{"compound": "monoclinic Ca2Cl8GePb", "space_group": "No. 10", "method": "r2SCAN+rVV10", "mean Bader basin volume (Ca) [Å³]": 13.3, "mean Bader basin volume (Pb) [Å³]": 24.0, "mean Bader basin volume (Ge) [Å³]": 16.5, "mean Bader basin volume (Cl) [Å³]": 33.0}
{"compound": "La12Ni5Zn", "space_group": "Immm", "method": "r2SCAN meta-GGA", "nearest neighbours (Ni–Ni) [Å]": 2.69, "nearest neighbours (La–Ni) [Å]": 2.75, "nearest neighbours (La–Zn) [Å]": 3.44}
{"compound": "C14H11NO3", "space_group": "P21", "method": "r2SCAN+rVV10", "distance to the next valence band [eV]": 0.00}
{"compound": "Mg6MnCrO8", "space_group": "P4/mmm", "method": "r2SCAN+U", "absorption of a small sphere in water (400 to 700 nm) [μm²/μm³]": 1.4, "absorption of a small sphere in water (700 to 1350 nm) [μm²/μm³]": 9.3}
{"compound": "Gd4CoI5", "space_group": "P-1", "method": "HSE06 hybrid DFT", "calculated band gap [eV]": 0.31}
{"compound": "orthorhombic BO9V5", "space_group": "No. 36", "method": "r2SCAN+U", "electron mass (along c) [m_e]": 16, "electron mass (along a) [m_e]": 28}
{"compound": "Na2BeGeCl6", "space_group": "R3", "method": "r2SCAN+rVV10", "electron mass (in the ab plane) [m_e]": 2.1, "electron mass (along c) [m_e]": 1.2}
{"compound": "Cr3SeI4Cl3", "space_group": "P3m1", "method": "HSE06 hybrid DFT", "calculated band gap [eV]": 1.67}